First-principles data

In2Mg2CaBa (P-3m1, trigonal) by r2SCAN meta-GGA => colour CIELAB (L*) 76, colour CIELAB (a*) 4, colour CIELAB (b*) -2, colour CIELAB (C*) 5